Simulation summary

When a Ge atom (in Cl2Ge; bonded to 2 Cl, and to Ge of the surface) of reacted GeCl4 (split into Cl2Ge (on Ge) and 2 × Cl (on Ge)) on Ge(100)-p(2×2) (clean, buckled dimers) (adsorbed at an areal density of 0.78/nm²) is calculated with r²SCAN+rVV10 (remark: other products may be lower), the shortest bond length Ge-Cl is 2.42 Å, the longest bond length Ge-Cl is 2.44 Å, the bond length Ge-Ge (to the surface) is 2.55 Å and the height above the adsorbate-free surface's top heavy atom is 2.0 Å.